DFT results

compound & space group & case & theory & remark & defect formation energy [eV] \\
\hline
PdPtTe4 & P21/c & neutral Pd antisite on the Pt site, 24-atom cell, chemical potentials of the pure elements & LDA & doubtful: it includes the strain energy of another functional's geometry & -0.24 \\
Zr2Hf2CN3 & R-3m & neutral missing Zr atom, 32-atom cell, chemical potentials of the pure elements & optB88-vdW & doubtful: it includes the strain energy of another functional's geometry & 3.29 \\